Calculated properties

crystal; space group; case; functional; theoretical electronic band gap [eV]
GaAlNP; P3m1; (10-10) biaxial strain, ε = -3%; PBE; 0.00
VNbS4; -; two-dimensional crystal, uniaxial strain of +2% parallel to the shortest primitive vector, no Poisson relaxation; LDA; 0.00
Nb2GaC MAX phase; -; -; revTPSS; 0.00
ordered Zr0.75Hf0.25O2; P4/mmm; -; r2SCAN+SOC; 3.87